First-principles data

Q: What does HISS give for Nb replacing Hf near the interface of an amorphous HfO2 layer on amorphous SiO2 (a-HfO2 side, 0.2 Å from interface 2, site with 7 O nearest neighbors) (remark: one site in one model; shallow levels aren't counted; includes a wider rearrangement of the stack)?
A: The stable charge with the Fermi level at the VBM of amorphous HfO2 is 1 e and the stable charge with the Fermi level at the CBM of amorphous HfO2 is -4 e.